Computed values

DFT (PBEsol) predicts that the (100) SrPd2Au4 surface (I4/mmm) (t_film = 3.5 Å) has a surface energy of 1.40 J/m^2.
OFR2 gives a P atom occupying a Te lattice site (P_Te) (site 1 of 2) in Sc8Bi3AsTe4 (R-3m) (site fraction 1/8) an average DOS within approximately ±0.4 eV of the Fermi level of 0.534 states/eV per atom.
DFT (PBEsol) gives Al2PBi (I-42d) a cell volume per atom of 25.4 Å³ per atom.
DFT (r2SCAN) gives a neutral Te vacancy (site 2 of 4) in MgCd6Se3Te4 (R3m) (42-atom cell, from the pure elements) a ΔEf of 2.79 eV.
DFT (r2SCAN) predicts that ordered CuAlS0.5Te1.5 (C2) has a formation energy from the elements of -0.53 eV atom⁻¹.
rVV10 predicts that a Sn atom occupying a Bi lattice site (Sn_Bi) in BiTeSe4 (P-1) (site fraction 1/6) has an average DOS within approximately ±0.4 eV of the Fermi level of 0.523 states/eV per atom.
DFT (PBEsol) predicts that the (100) surface of YSc4N5 (I4/m) (3.6 Å film) has a surface energy of 1.69 J/m^2.
DFT (r2SCAN) gives a neutral Cs vacancy (V_Cs) in CsGaBiH (P3m1) (36-site supercell) a computed energy of the lowest unoccupied state relative to the highest occupied state of 0.000 eV.
DFT (r2SCAN) gives ordered Ba0.75Sr0.25PdTe (C2) a formation energy from the elements of -1.33 eV atom⁻¹.
DFT (r2SCAN) predicts that an Y atom occupying a La lattice site (Y_La) (next to 1 Sn and 5 Te) in La5SnTe4 (I4/m) (site fraction 1/15) has a substitution energy E_sub of 0.53 eV.
DFT (r2SCAN) gives Ba2ZnAl2 (C2/m) a lattice parameter a of 8.344 Å, a lattice parameter b of 10.45 Å and a cell length c of 4.342 Å.
hybrid DFT (HSE06) predicts that Si substituting for Ga in Sc4Pt3Ga (R-3m) (1 in 4) has a substitution energy E_sub of 0.21 eV.
DFT (r2SCAN) predicts that SrLaIr4Ge4 (P4/mmm) has a lattice parameter a of 4.203 Å and a cell length c of 10.66 Å.
CHGNet 0.3.0 (machine-learned potential) gives WSi3O8 (C222) an incompressibility of 189 GPa.
hybrid DFT (HSE06) gives Sc3CP (Cmcm) a computed band gap of 0.00 eV.
DFT (PBEsol) gives KTmS2 (R-3m) a formation energy from the elements of -1.73 eV atom⁻¹.